DFT results

DFT-r2SCAN predicts that monoclinic HfNi2Ti2 (C2/m, monoclinic) has a bulk modulus of 140 GPa. DFT-r2SCAN gives In2Hf7N8 (R-3m) a volume of 13.4 Å³ per atom. an estimate of Ce³⁺'s light (r2SCAN+U ΔSCF and a learned potential's force constants) predicts that tetragonal CaGeN2 (I-42d, tetragonal) has an estimated Stokes shift of Ce³⁺ of 0.15 eV and an estimated width of each of Ce³⁺'s two emission bands at 300 K of 155 meV. DFT-r2SCAN predicts that hexagonal AlInO3 (P63mc, hexagonal) has an energy of formation of -2.54 eV per atom. DFT-r2SCAN predicts that tetragonal Al2SrTe4 (I422, tetragonal) has a shear modulus of 16 GPa and a Young's modulus of 40 GPa. DFT-r2SCAN predicts that CdSe3I2 (P-1) has a volume of 36.4 Å³ per atom. r2SCAN+rVV10 gives Cd3ZnBe2S6 (I-42d) a shear modulus of 31 GPa and a Young's modulus of 81 GPa. r2SCAN+U gives the (100) surface of LaWO4I (Pc) (on: cation) an adsorption energy of CO on a metal or metalloid ion of -0.36 eV, an adsorption energy of H2O on a metal or metalloid ion of -1.04 eV and an adsorption energy of CO on a metal or metalloid ion less that of H2O of 0.68 eV.